First-principles data

DFT-r2SCAN gives Bi6O5F8 (P1) a Pugh's ductility index (B/G) of 1.70, a P-wave velocity VP of 3.56 km/s, a transverse speed of sound of 2.04 km/s, an average sound speed v_avg of 2.27 km/s, a Debye characteristic temperature of 274 K and a glass limit of κ_lat of 0.70 W m-1 K-1.
r2SCAN+rVV10 gives Y6C2I7 (C2/m) a μ_0M_s of 0.018 T and a spin polarization at EF of -4 %.
r2SCAN+U+rVV10 predicts that Br6Mg2Ni (C2/m) has a mean atoms-in-molecules (AIM) charge on Mg of 1.71 e, a mean atoms-in-molecules (AIM) charge on Ni of 1.02 e and a mean atoms-in-molecules (AIM) charge on Br of -0.74 e.
DFT-r2SCAN predicts that Ge3La2Mg (Pnma) has a mean atoms-in-molecules (AIM) charge on La of 1.47 e, a mean atoms-in-molecules (AIM) charge on Mg of 1.50 e and a mean atoms-in-molecules (AIM) charge on Ge of -1.48 e.
DFT-r2SCAN gives In3NiSr (Pnma) a ρ × λ (worst axis) of 41.7 ×10⁻¹⁶ Ω m².
DFT-r2SCAN gives O9Se2V2 (P21/c) a me* of 8.90 m_0.
DFT-r2SCAN gives IrMnRuSi (F-43m) an imaginary part of the interband dielectric function at 3 eV of 17 and an imaginary part of the interband dielectric function at 5 eV of 13.
r2SCAN+U predicts that dititanium trioxide (Cc) has a density of states effective mass for electrons of 4.8 m_0, an effective density of states for electrons at room temperature of 2.6e+20 per cm³, a spacing of the two lowest conduction bands in the spin channel of the CBM of 0.18 eV, a mh* of 3.8 m_0, an effective hole mass for density of states calculations of 4.4 m_0 and a VB effective density of states at room temperature of 2.3e+20 per cm³.
r2SCAN+rVV10 predicts that Ag2PdAuBr6 (P1) has a me* of 9.00 m_0.
DFT-r2SCAN gives FeMoNi6 (P4/mmm) (remark: metallic, and in good metals electrons carry most of the heat) a Pugh's ductility index (B/G) of 2.37, a P-wave velocity VP of 6.19 km/s, a transverse speed of sound of 3.22 km/s, an average sound speed v_avg of 3.60 km/s, a Debye characteristic temperature of 478 K and a glass limit of κ_lat of 1.4 W m-1 K-1.
r2SCAN+rVV10 gives Ba3Ta2S7 (I4/mmm) a volume-normalised absorption cross-section of a small spherical particle in water over 400–700 nm of 5.7 μm²/μm³ and a volume-normalised absorption cross-section of a small spherical particle in water over 700–1350 nm of 19 μm²/μm³.
DFT-r2SCAN predicts that Sc3AsS2 (P-3m1) has a Fermi-level DOS projected onto Sc 3d orbitals (per eV per Sc atom) of 0.77, a Fermi-level DOS projected onto As 4s orbitals (per eV per As atom) of 0.004, a Fermi-level DOS projected onto As 4p orbitals (per eV per As atom) of 0.075 and a Fermi-level DOS projected onto S 3p orbitals (per eV per S atom) of 0.062.
DFT-r2SCAN gives AgSn5Sr2 (I4mm) a cell volume per atom of 29.8 Å3/atom.
r2SCAN+rVV10 gives RhS6Te2 (C2/m) a mean atoms-in-molecules (AIM) charge on Rh of 0.63 e, a mean atoms-in-molecules (AIM) charge on Te of 1.23 e and a mean atoms-in-molecules (AIM) charge on S of -0.52 e.
As measured, Mn (α, I-43m) has an ordered moment of 1.99 μB (for Mn, site II, noncollinear antiferromagnetic state, Freeman-Watson form factor, neutron diffraction). DFT-r2SCAN gives elemental manganese (Im-3m) a maximum integrated spin magnetization within an atomic sphere of 3.83 μB.
DFT-r2SCAN gives Y3Ru2Ga4 (C2/m) (remark: metallic, and in good metals electrons carry most of the heat) a Pugh's ductility index (B/G) of 2.07, a P-wave velocity VP of 4.92 km/s, a transverse speed of sound of 2.67 km/s, an average sound speed v_avg of 2.98 km/s, a Debye characteristic temperature of 327 K and a glass limit of κ_lat of 0.78 W m-1 K-1.